## BO2N, 2D sheet, uniaxially strained in-plane by -1%, normal to a shortest lattice vector
PBEsol results
transverse strain in the plane: 0.001 %

## Ti2SSe3, 2D sheet, uniaxially strained in-plane by -1.5%, normal to a shortest lattice vector
LDA results
transverse strain in the plane: 0.275 %

## Pb2SSe, 2D sheet, uniaxially strained in-plane by +2%, normal to a shortest lattice vector
PBE results
transverse strain in the plane: -0.821 %

## P2Se3, sheet, -1% uniaxial strain in its plane, at right angles to a shortest lattice vector
PBEsol results
transverse strain in the plane: 1.056 %

## W2Mo2S5Se3, 2D sheet, uniaxially strained in-plane by +2.4%, normal to a shortest lattice vector
r2SCAN results
transverse strain in the plane: -0.516 %

## W2S3Se, 2D sheet, uniaxial strain of +1% parallel to the shortest primitive vector
PBE results
transverse strain in the plane: -0.212 %

## CrSBr, 2D sheet, uniaxially strained in-plane by +2.4%, normal to a shortest lattice vector
r2SCAN results
transverse strain in the plane: -0.267 %

## WMoSe4, sheet, +2.4% uniaxial strain along a shortest lattice vector
PBEsol results
transverse strain in the plane: -0.491 %

## GeBiSbTe4, 2D sheet, uniaxially strained in-plane by +4%, normal to a shortest lattice vector
PBE results
transverse strain in the plane: -0.714 %

## W2MoS3Se3, sheet, +1.2% uniaxial strain in its plane, at right angles to a shortest lattice vector
PBEsol results
transverse strain in the plane: -0.217 %

## In6Se5S, 2D sheet, uniaxial strain of +2% parallel to the shortest primitive vector
r2SCAN results
transverse strain in the plane: -0.592 %

## PbO (lead oxide), 2D sheet, uniaxial strain of +0.5% parallel to the shortest primitive vector
PBEsol results
transverse strain in the plane: -0.423 %

## SnPt3S2Se6, 2D sheet, uniaxial strain of -0.8% parallel to the shortest primitive vector
PBE results
transverse strain in the plane: 0.188 %

## Sn3Se4S2, sheet, -1% uniaxial strain in its plane, at right angles to a shortest lattice vector
r2SCAN results
transverse strain in the plane: 0.244 %

## Nb2SeTe3, 2D sheet, uniaxial strain of -0.8% parallel to the shortest primitive vector
PBEsol results
transverse strain in the plane: 0.153 %

## SnGeSeTe, sheet, +0.8% uniaxial strain along a shortest lattice vector
rev-vdW-DF2 results
transverse strain in the plane: -0.672 %

## TiBr2, sheet, -1.2% uniaxial strain along a shortest lattice vector
r2SCAN results
transverse strain in the plane: 0.228 %

## HfSnSe2S2, 2D sheet, uniaxially strained in-plane by +1.6%, normal to a shortest lattice vector
PBE results
transverse strain in the plane: -0.344 %

## MgFeClBr3, 2D sheet, uniaxially strained in-plane by +2%, normal to a shortest lattice vector
PBEsol results
transverse strain in the plane: -0.483 %

## NbSnS4 (niobium tin sulfide), 2D sheet, uniaxially strained in-plane by -0.75%, normal to a shortest lattice vector
PBEsol results
transverse strain in the plane: 0.177 %

## Mo2SSe3, 2D sheet, uniaxial strain of +4% parallel to the shortest primitive vector
PBE results
transverse strain in the plane: -1.008 %

## WTe2 (tungsten telluride), 2D sheet, uniaxially strained in-plane by +1%, normal to a shortest lattice vector
PBEsol results
transverse strain in the plane: -0.380 %

## Sb4S3SeTe2, 2D sheet, uniaxially strained in-plane by +1.2%, normal to a shortest lattice vector
PBEsol results
transverse strain in the plane: -0.265 %

## Sn2S3Se, 2D sheet, uniaxial strain of +3% parallel to the shortest primitive vector
r2SCAN results
transverse strain in the plane: -0.754 %